Computed values

## Ti2GaB3 in Imm2
AM05 results
remark: doubtful: it includes the strain energy of another functional's geometry
excess enthalpy over a mechanical mixture of P6/mmm TiB₂ and P6/mmm TiGa₂: 333.7 meV per atom

## GaTiB in P6̄m2
AM05 results
remark: doubtful: it includes the strain energy of another functional's geometry
excess enthalpy over a mechanical mixture of P6/mmm TiB₂ and P6/mmm TiGa₂: 414.5 meV per atom